DFT-r2SCAN run on HfSn3O8 in No. 21, at the lattice parameters of HfTi3O8 finished: m_e* = 0.37 m₀
DFT-PBE run on Ca2SbPO6 in Fm-3m finished: m_e* = 0.42 m₀
DFT-r2SCAN run on NaCa2V3O10 in P4/mmm finished: m_e* = 0.36 m₀
DFT-PBE run on Sn3Ge2SiN8 in No. 6, +0.75% [100] uniaxial strain finished: m_e* = 0.19 m₀
DFT-PBE run on Cs4BiTaCl12 in No. 166, ε_biax = -1% in the (0001) plane (remark: doubtful: the result may have an error that comes from the set-up or the analysis) finished: m_e* = 4.76 m₀
PBE+D2 run on ScCu2InO4 in No. 12, +1.5% [001] uniaxial strain finished: m_e* = 0.53 m₀
DFT-PBEsol run on Cs2ScTlCl6 in No. 225, ε_biax = +0.8% in the (001) plane finished: m_e* = 1.61 m₀
DFT-PBEsol run on Ga3PAs2 in No. 44 finished: m_e* = 0.05 m₀